Compound & System & Theory & Remark & Quadrupole coupling C_Q of ¹⁷O [MHz] \\
\hline
InGaZnO4 in the amorphous state & O atom (bonded to 2 Ga and 1 Zn; 2.80 Å from the defect) at an O vacancy (charge 0; the missing O was bonded to 1 In and 3 Ga; nearest metals Ga at 1.8 Å, Ga at 2.3 Å, Ga at 2.3 Å, In at 2.4 Å and Ga at 3.6 Å) & LAK on r2SCAN geometries & such values missed their lab check; a learned potential made the glass; it may ionize in a larger cell & 4.91 \\